Computed values

diamond-cubic Ge (Fd-3m), N on Ge's site next to Si on Ge's site, at the measured lattice, charge 0, Cs symmetry, local vibrational mode: the highest of 5, shared by the defect's Si and N | r²SCAN | ν<sub>harm</sub>(¹⁵N) − ν<sub>harm</sub>(¹⁴N) for isotopic substitution of the defect N: -16.8 1/cm | ²⁸Si→³⁰Si isotope shift of the harmonic frequency for the defect's Si atom: -5.3 1/cm
zircon-type hafnium silicate, nitrogen-for-oxygen substitution, charge +2, spin 1/2, about C1 symmetry, nucleus: O with 1 N at 1.41 Å, 1 Si at 1.77 Å and 2 Hf at 2.46 to 2.49 Å, 1.41 Å from the atom with the most spin | HSE (remark: a lower, rearranged state exists) | site-projected net spin of p character (PAW sphere): 0.044 electrons
OH-terminated α-cristobalite SiO<sub>2</sub>(101), 4.9 single SiOH/nm², reaction O-SiMe3* + H → O-SiMe2(CH2)* + H2 (hydrogen abstraction by a radical; following O-H* + SiMe3(NMe2) → O-SiMe3* + HNMe2; the grafted Si is bonded to one O of the surface), 1.63 nm² cell | transition-state theory on HSE06-D3(BJ)//r²SCAN+rVV10 (remark: not checked against measurements) | log10 of the reaction rate per free site in s⁻¹ from the gas at 1 Torr and 100 °C: 1.4 | log10 of the reaction rate per free site in s⁻¹ from the gas at 1 Torr and 200 °C: 2.3 | log10 of the reaction rate per free site in s⁻¹ from the gas at 1 Torr and 300 °C: 2.8 | log10 of the reaction rate per free site in s⁻¹ from the gas at 1 Torr and 400 °C: 3.2
amorphous In-Zn mixed oxide with a molar In-to-Zn ratio of 1:3, O atom (bonded to 3 In and 1 Zn; 3.56 Å from the defect) at an O vacancy holding two H (charge +2; as one H on metal and a hydroxyl; the missing O was bonded to 1 In and 3 Zn; nearest metals Zn at 1.9 Å, Zn at 1.9 Å, In at 2.4 Å, Zn at 2.5 Å and Zn at 3.0 Å) | HSE06 on r²SCAN geometries (remark: such values missed their lab check; a learned potential made the glass) | oxygen-17 quadrupolar coupling C_Q: -1.04 MHz
gas-phase dissociation MoOCl(NEtMe) → MoOCl + NEtMe | PBE0-D3(BJ)//ωB97X-D3(BJ) (remark: not checked against measurements; a ground state's spin is unsure) | ΔE<sub>diss</sub>(0 K): 3.30 eV
rhombohedral Bi2Te3 (R-3m), F on Te's site, on the 3a site with 6 Bi neighbours at a mean 3.27 Å | r²SCAN+rVV10 with HSE06 band edges (remark: this method missed its lab check on levels) | zero-phonon line (ZPL) for hole capture at q = -1: 0.57 eV | reorganisation energy λ for hole capture by a centre of charge -1: 0.33 eV | average phonon energy for hole capture in charge state -1: 8 meV | lower-bound estimate of the Huang–Rhys parameter S for hole trapping in charge state -1: 40.6 | classical activation energy for non-radiative capture of a hole by the defect with charge -1: 0.05 eV
vacuum-separated HfO<sub>2</sub> (-111) slab containing 6 cation layers and constructed from the monoclinic structure (space group P21/c), bare, doped with 2 Sc for Hf and 1 O vacancy per 44 Å² cell, dopants in the second cation layer | LDA on r²SCAN+rVV10 geometries (remark: the same calculation in r2SCAN+rVV10 missed its lab check) | segregation energy from the film's middle (negative if favorable): -0.115 eV per Sc
gaseous SiMe3(iPr), name: isopropyltrimethylsilane | CCSD(T)//ωB97X-D3(BJ) (remark: not checked against measurements) | ionization energy without geometry relaxation: 9.67 eV | adiabatic IP: 8.61 eV
O-site F in amorphous Ga-Zn mixed oxide ([Ga]:[Zn] = 1:2), at an O site originally bonded to Ga at 1.87 Å, Zn at 1.99 Å, Zn at 2.20 Å, Zn at 2.21 Å | r²SCAN (remark: a learned potential made the glass; not checked against measurements; one site in one model) | energy of reaction of ½F<sub>2</sub> with the oxygen vacancy of charge 0 to give a filled site of charge +1 (Fermi level at the bottom of the conduction band, negative if energetically favourable): -4.17 eV | energy of reaction of ½F<sub>2</sub> with the oxygen vacancy of charge +2 to give a filled site of charge +1 (Fermi level at the bottom of the conduction band, negative if energetically favourable): -4.93 eV
bare TiN(100), reaction MoO2Cl2 → MoO2Cl* + Cl* at a full inhibitor layer of diethyl sulfide (bound by Et2S → C2H5S* + C2H5*; 2.2 per nm²), less one molecule per cell,, 1.78 nm² cell, gas at 10 Pa | transition-state theory on r²SCAN+rVV10 (remark: not checked against measurements; from a constrained structure, not a true saddle; with estimated vibrations) | activation energy for reaction out of the adsorbed state from the Arrhenius equation at 400 °C: 1.30 eV | log₁₀ of the Arrhenius prefactor for the surface reaction starting from the adsorbed state, in s⁻¹, at 400 °C: 13.2 | log10(k/s⁻¹) from the adsorbed state at 400 °C: 3.5 | log10(k_−1/s⁻¹) for the reverse step at 400 °C: 7.5 | log10 of forward reaction events per site per second at 400 °C, disregarding the reverse reaction: 3.4
the reaction CHCHC(O)CHCCHC* + O* → CCHC(O)CHCCHC* + OH* on Ru(0001) | r²SCAN+rVV10//rev-vdW-DF2 (remark: not checked against measurements) | surface reaction energy ΔE, each adsorbate in its own cell: 0.41 eV
Cu (111), bare, reaction Hthd → C11H19O2* + H* (by C-H scission; Hthd = 2,2,6,6-tetramethyl-3,5-heptanedione (enol)), 1.48 nm² cell, gas at 10 Pa | transition-state theory on rev-vdW-DF2//r²SCAN+rVV10 (remark: this method missed its lab check on sticking probabilities; with estimated vibrations) | log10(k/s⁻¹) from the adsorbed state at 250 °C: 0.7
the aqueous cleavage of the Si-N bond of SiH-NH at a corner of the cage Si4(NH)6, whose other corners bear H (a cluster model of silicon nitride) by H3PO4, 3 further explicit waters, etchant at 1 mol/L, direct path with no adduct | ωB97M-V/SMD//B3LYP-D4 (remark: this method missed its lab check) | ΔG(separated reactants → reactant complex) at 25 °C: -4.2 kJ/mol | Gibbs energy at 25 °C of the activated complex (formation of Si–O, rupture of Si–N, 3 hydrogen transfers) taking the separated reactants as zero: 11.4 kJ/mol | relative Gibbs energy of the post-reaction complex (25 °C, separated reactants as zero): -117.1 kJ/mol
gas-phase dissociative electron attachment e⁻ + 4-CF3C6H4NH2 → C7H6F2N⁻ (SMILES Nc1ccc([C](F)F)cc1) + F, parent molecule: 4-(trifluoromethyl)aniline | ωB97M-V//ωB97X-D3(BJ) (remark: not checked against measurements) | 0 K thermochemical threshold energy: 4.32 eV
Al(NMe2)3 adsorbed on bare monoclinic HfO2(-111), coverage 0.76 per nm², intact | r²SCAN+rVV10 (remark: not checked against measurements; counts from the monomer, though the vapour can be largely dimers) | E<sub>ads</sub> (negative for stable adsorption): -4.24 eV
amorphous Al<sub>2</sub>O<sub>3</sub> surface bearing 7.2 OH groups per nm², MoO2Cl2 adsorbed on a full inhibitor layer of iodoethane (bound by EtI + H* → C2H5* + HI; 4.5 per nm²), less one molecule per cell,, 1.11 nm² cell | transition-state theory on r²SCAN+rVV10 (remark: not checked against measurements; one patch of a glass that a learned potential made; the slab has a lower form; with estimated vibrations) | Arrhenius parameter E<sub>a</sub> of molecular desorption at 400 °C: 1.16 eV | log10 A (s⁻¹), molecular desorption, 400 °C: 17.8 | 250 °C rate constant for desorption as the intact molecule, as log10(k/s⁻¹): 6.6 | 400 °C rate constant for desorption as the intact molecule, as log10(k/s⁻¹): 9.1 | 550 °C rate constant for desorption as the intact molecule, as log10(k/s⁻¹): 10.7
the aqueous cleavage of the Nb-O bond of NbO(OH)2-ONbO(OH)2 (a cluster model of Nb2O5) by H2O2 (keeping its O-O bond), 3 further explicit waters, etchant at 1 mol/L, a path on which the metal first binds the new group | ωB97M-V/C-PCM//B3LYP-D4 (remark: this method missed its lab check; includes the metal's uptake of water; the metal may hold too few waters; forms with a further bridge, which can be much lower, were left out) | ΔG(separated reactants → reactant complex) at 25 °C: 2.3 kJ/mol | relative Gibbs energy of intermediate 1 (bond intact, new group other than H2O on the metal center, 25 °C, separated reactants = 0): -33.8 kJ/mol | ΔG(separated reactants → TS2) at 25 °C (H transfer): -28.7 kJ/mol | G(INT2) − G(separated reactants) at 25 °C (bond intact, new non-aqua ligand on the metal): -25.4 kJ/mol | relative Gibbs energy of IM3 (bond unbroken, new non-aqua ligand on the metal center, separated reactants = 0, 25 °C): -36.0 kJ/mol | relative Gibbs energy of the post-reaction complex (25 °C, separated reactants as zero): -31.7 kJ/mol
decomposition of *P2 to 2 *P over PtSi(011) with Si termination (axis convention b < a < c) | rev-vdW-DF2 (remark: this method missed its lab check) | energy barrier for the surface reaction from the adsorbed initial state: 0.75 eV
isolated Y⁰–Sb⁰ atom pair, lowest electronic state found, positive if the Sb end is positive | scalar-relativistic r²SCAN | dipole moment at a separation of 0.7 Å: -4.41 D | dipole moment at a separation of 0.8 Å: -4.34 D | dipole moment at a separation of 0.9 Å: -4.73 D | dipole moment at a separation of 1 Å: -5.11 D | dipole moment at a separation of 1.1 Å: -5.22 D | dipole moment at a separation of 1.2 Å: -5.03 D
reaction IrI(a) → Ir(a) + I(a) on IrAl(110) with a mixed Al/Ir termination | optB88-vdW//rev-vdW-DF2 (remark: this method puts whole depositions too far uphill) | surface reaction energy ΔE, each adsorbate in its own cell: 0.23 eV
wurtzite gallium nitride, aluminum-for-gallium substitution neighboring the gallium vacancy, charge 0, spin 3/2, about Cs symmetry, nucleus: Al with 4 N at 1.87 to 1.91 Å, part of the defect, 4.7 Å from the atom with the most spin | r²SCAN on HSE06 geometries (remark: the isotropic part lacks core polarization) | a<sub>iso</sub>(²⁷Al): -7.56 MHz | ²⁷Al anisotropic hyperfine constant b (A∥ = a + 2b): 0.32 MHz
interfacial P in the Ir(111)/Si<sub>3</sub>N<sub>4</sub>(0001) coincidence interface (beta polymorph of Si<sub>3</sub>N<sub>4</sub>), one solute atom per 1.60 nm², matched at 25:3 surface cells, rotated by 30°, Si3N4 strained by 3.2% and 3.2% | r²SCAN (remark: not checked against measurements; an idealized interface, with no sites tried inside the Si3N4) | fracture-surface segregation energy of a solute in Ir, from a bulk substitutional site to the Ir fracture surface, negative if bound: -3.62 eV
a-Si<sub>3</sub>N<sub>4</sub> with 4.3 NH<sub>2</sub>/nm² and 4.3 NH/nm², reaction N-H* + Ru(EtCp)2 → N-Ru(EtCp)* + EtCpH (Ru(EtCp)2 = bis(ethylcyclopentadienyl)ruthenium) at a full inhibitor layer of acetylacetone (enol) (bound by Hacac + NH2* → C5H7O2* + NH3; 3.4 per nm²), less one molecule per cell,, 1.16 nm² cell, gas at 10 Pa | transition-state theory on HSE06-D3(BJ)//r²SCAN+rVV10 (remark: not checked against measurements; its edge-sharing tetrahedra may be unusually reactive; one patch of a glass that a learned potential made; the slab has a lower form; with estimated vibrations) | log10 of the net rate per site in s⁻¹ at 150 °C, ignoring competing reactions: -34.9 | log10 of the net rate per site in s⁻¹ at 250 °C, ignoring competing reactions: -28.5 | log10 of the net rate per site in s⁻¹ at 350 °C, ignoring competing reactions: -24.1
the fcc Ir(111) / Rh2Si-terminated MnP-type RhSi(101) junction, listed from the bottom up, matched at 12:3 surface cells, strained by up to 1.8%, close-packed rows parallel | LAK + Landauer transport (remark: the same calculation in r2SCAN missed its lab check on sharp joins of pure metals; an idealized interface; may not be converged; sensitive to the cell, as the crystal has few channels) | AR: 5.98 fΩ m² | average electron reflection coefficient, incident from the bottom Ir: 93.9 % | mean reflection probability, electrons incident from upper RhSi: 41.5 % | area-normalised Landauer conductance, G/A: 0.1133 ×10¹⁵ S/m²